| Compound | Symmetry | Theory | Result |
|---|---|---|---|
| sodium lithium telluride NaLiTe | F4̄3m | hybrid DFT (HSE06) | calculated least direct gap 3.33 eV |
| FeZrO3 | R-3 | r2SCAN+rVV10 | calculated least direct gap 0.74 eV |
| strontium gallium phosphide Sr₃GaP₃ | Cmce | r2SCANh | calculated least direct gap 1.50 eV; density 3.78 g/cm³; energy above competing phases -51 meV/atom |
| BaLa2PdO5 | P4/mbm | DFT (r2SCAN) | calculated least direct gap 2.82 eV |
| TaI₃Cl₂ | P1̄ | hybrid DFT (HSE06) | calculated least direct gap 2.06 eV |
| Be3Mo4S11 | P-6 | hybrid DFT (HSE06) | calculated least direct gap 2.42 eV |
| cesium mercury oxide Cs₂Hg₂O₃ | Imm2 | hybrid DFT (HSE06) | calculated least direct gap 3.68 eV |
| AlSi₃As | Cc | HSEsol | calculated least direct gap 1.62 eV; density 2.91 g/cm³; energy above competing phases 211 meV/atom |